Calculated properties

DFT-r2SCAN gives the (10-10) face of ScHfP<sub>2</sub> [#166] (6.4 Å thick film) an E<sub>surf</sub> of 2.15 J/m2. HSE12s gives the (100) surface of Cu2O [Cmcm] (7.4 Å film) (remark: doubtful: it includes the strain energy of another functional's geometry) an E<sub>surf</sub> of 0.54 J/m2. DFT-HSE06 predicts that the (001) face of BaCu<sub>2</sub>Se<sub>2</sub> [#62] (10.6 Å thick film) has an E<sub>surf</sub> of 0.57 J/m2. r²SCAN+SOC predicts that the (11-20) surface of Sc4GaGeC2 [P-6m2] (4.9 Å film) (remark: doubtful: it includes the strain energy of another functional's geometry) has an E<sub>surf</sub> of 1.53 J/m2. DFT-r2SCAN gives the (10-10) surface of PdNiCu2 [R-3m] (4.5 Å film) (remark: doubtful) an E<sub>surf</sub> of 1.80 J/m2. SCAN+rVV10 gives the Rb2PdI6 (111) surface [Fm-3m, cubic] (19.1 Å thick film) (remark: doubtful: it includes the strain energy of another functional's geometry) an E<sub>surf</sub> of 0.14 J/m2. MACE-MPA-0 (machine-learned potential) predicts that the (100) face of Cu<sub>5</sub>Al<sub>2</sub>Si [#139] (9.4 Å thick film) has an E<sub>surf</sub> of 1.12 J/m2. DFT-r2SCAN predicts that the (110) surface of AgInBi [F-43m] (12.0 Å film) has an E<sub>surf</sub> of 0.43 J/m2. DFT-HSE06 predicts that the (100) surface of Hf2WSi2 [P4/mbm] (13.2 Å film) (remark: doubtful: it includes the strain energy of another functional's geometry) has an E<sub>surf</sub> of 2.84 J/m2. TM predicts that the (110) face of Pb<sub>2</sub>CdSeTe<sub>2</sub> [#12] (12.5 Å thick film) (remark: doubtful: it includes the strain energy of another functional's geometry) has an E<sub>surf</sub> of 0.29 J/m2. DFT-HSE06 gives the (110) face of CrMnAl<sub>2</sub> [#99] (8.2 Å thick film) (remark: doubtful: it includes the strain energy of another functional's geometry) an E<sub>surf</sub> of 1.94 J/m2. DFT (LDA) gives the (110) face of Sr<sub>2</sub>RuH<sub>6</sub> [#225] (10.6 Å thick film) an E<sub>surf</sub> of 0.91 J/m2. r²SCAN+rVV10 gives the (010) surface of HgZnTe2 [Pna21] (8.9 Å film) an E<sub>surf</sub> of 0.30 J/m2. BLYP predicts that the (110) surface of MgAg2TeSe4 [Imma] (8.3 Å film) (remark: doubtful: it includes the strain energy of another functional's geometry) has an E<sub>surf</sub> of 0.08 J/m2. DFT-HSE06 gives the (101) face of CaTaGe [#129] (7.2 Å thick film) (remark: doubtful: it includes the strain energy of another functional's geometry) an E<sub>surf</sub> of 1.71 J/m2. PET-OMAD-S (machine-learned potential) predicts that the (110) face of TaRu<sub>3</sub>Ge<sub>2</sub> [#123] (8.5 Å thick film) has an E<sub>surf</sub> of 1.71 J/m2. DFT-PBEsol gives the (11-20) surface of RbMgSbBr6 [P312] (3.5 Å film) (remark: doubtful: the cell's symmetry or starting geometry may have kept it from a lower structure) an E<sub>surf</sub> of 0.17 J/m2. MACE-MPA-0 (machine-learned potential) gives the (100) face of PbO<sub>2</sub> [#62] (4.1 Å thick film) an E<sub>surf</sub> of 0.48 J/m2. DFT-r2SCAN gives the (010) surface of In3Ga2P3Sb2 [Cm] (8.4 Å film) an E<sub>surf</sub> of 0.54 J/m2. DFT-HSE06 gives the (100) face of La<sub>5</sub>P<sub>4</sub>Sb [#12] (6.2 Å thick film) (remark: doubtful: it includes the strain energy of another functional's geometry) an E<sub>surf</sub> of 1.49 J/m2. DFT-PBEsol gives the (110) face of InGa<sub>2</sub>AlSe<sub>6</sub> [#15] (8.4 Å thick film) an E<sub>surf</sub> of 0.33 J/m2. DFT-HSE06 gives the (010) face of Ba<sub>3</sub>Pd<sub>2</sub>Cu<sub>2</sub> [#12] (8.7 Å thick film) (remark: doubtful: it includes the strain energy of another functional's geometry) an E<sub>surf</sub> of 0.61 J/m2. DFT-HSE06 predicts that the (110) surface of TiPdNiAl [F-43m] (6.4 Å film) (remark: doubtful: it includes the strain energy of another functional's geometry) has an E<sub>surf</sub> of 1.66 J/m2. MACE-MPA-0 (machine-learned potential) gives the (100) face of Nb<sub>2</sub>Ni [#140] (12.3 Å thick film) an E<sub>surf</sub> of 2.37 J/m2. HSE12s predicts that the (101) face of Ti<sub>4</sub>CrGe<sub>3</sub> [#140] (8.8 Å thick film) (remark: doubtful: it includes the strain energy of another functional's geometry) has an E<sub>surf</sub> of 2.07 J/m2. DFT-r2SCAN gives the (100) face of Sc<sub>2</sub>Cu<sub>2</sub>Zn<sub>3</sub> [#12] (8.3 Å thick film) an E<sub>surf</sub> of 1.45 J/m2. PET-OMat-S (machine-learned potential) gives the (001) surface of YFeF6 [Fm-3m] (8.2 Å film) an E<sub>surf</sub> of 0.51 J/m2. DFT (LDA) predicts that the (001) face of Ta<sub>4</sub>NbC<sub>4</sub> [#87] (6.7 Å thick film) (remark: doubtful: it includes the strain energy of another functional's geometry) has an E<sub>surf</sub> of 2.34 J/m2. HISS gives the (11-20) face of Fe<sub>3</sub>Co<sub>2</sub>Ni [#156] (4.9 Å thick film) (remark: not the ground state; doubtful: it includes the strain energy of another functional's geometry) an E<sub>surf</sub> of 1.35 J/m2. vdW-DF-cx gives the (11-20) face of CoPdGe<sub>2</sub>Si<sub>2</sub> [#160] (7.9 Å thick film) (remark: doubtful: it includes the strain energy of another functional's geometry) an E<sub>surf</sub> of 1.28 J/m2. DFT-PBEsol gives the (001) surface of RhTaO4 [P2/c] (10.2 Å film) an E<sub>surf</sub> of 1.74 J/m2. r²SCAN+rVV10 gives the (001) face of YNiAu [#14] (13.7 Å thick film) an E<sub>surf</sub> of 1.74 J/m2.